Simulation summary

Task: estimate the LAK on r2SCAN geometries result for a Zn atom (bonded to 4 O at 1.91 to 2.14 Å) in amorphous InGaZnO4 (cooled at 270 K/ps) (defect-free, quenched sample 2) (remark: such values missed their lab check; a learned potential made the glass; the sign means little, as η is near 1).
Answer: ⁶⁷Zn NQCC (C_Q) 26.3 MHz